(001) B1 YAs surface, 11.7 Å thick film
functional: DFT (PBE)
mean distance to the closest neighbouring atom: 2.868 Å
distance between the top and bottom atomic planes of the slab: 8.879 Å
shortest nearest-neighbor distance: 2.824 Å

β-brass (CuZn) (space group No. 221), (110) slab, 12.3 Å thick film
functional: DFT (PBEsol)
mean distance to the closest neighbouring atom: 2.516 Å
distance between the top and bottom atomic planes of the slab: 10.56 Å
shortest nearest-neighbor distance: 2.500 Å